{"compound": "V2KF7", "space_group": "Imma", "method": "r²SCAN+U+rVV10", "largest site-resolved magnetic moment [Bohr magnetons]": 1.55}
{"compound": "CuTlS", "space_group": "Pnma", "method": "r²SCAN+rVV10", "ρ_calc [g/cm^3]": 7.95, "signed distance to the hull of all other phases (positive above) [meV per atom]": -17, "cohesive energy (E_coh) [eV atom⁻¹]": 3.54}
{"compound": "Fe2ZrAl", "space_group": "Fm-3m", "method": "PBE", "net magnetization [Bohr magnetons per atom]": 0.22}
{"compound": "CoNaSi2O6", "space_group": "P43212", "method": "r2SCAN", "mean atomic volume [Å³ per atom]": 13.5}
{"compound": "Pt2Rh2Co", "space_group": "P4/mmm", "method": "r2SCAN", "mean atomic volume [Å³ per atom]": 13.9}
{"compound": "strontium bromate", "space_group": "Fdd2", "method": "HSE06", "calculated bandgap [eV]": 6.10}
{"compound": "Rh2EuB2", "space_group": "I4/mmm", "method": "PBE", "ΔHf [eV atom⁻¹]": -0.58}
{"compound": "ScY2H3Te3", "space_group": "P63/mmc", "method": "r²SCAN+rVV10", "shear modulus of elasticity [GPa]": 57, "E [GPa]": 137}
{"compound": "Co5Pm", "space_group": "P6/mmm", "method": "r2SCAN", "mean atomic volume [Å³ per atom]": 14.2}
{"compound": "FeMn2LiF8", "space_group": "Immm", "method": "PBE", "mean atomic volume [Å³ per atom]": 12.2}
{"compound": "MgK2C4", "space_group": "I-42d", "method": "r2SCAN", "ΔHf [eV atom⁻¹]": 0.16}
{"compound": "NaGeCl3", "space_group": "R3c", "method": "G0W0@r²SCAN, before the exciton", "calculated fundamental gap from G0W0 without electron–hole interaction [eV]": 5.84}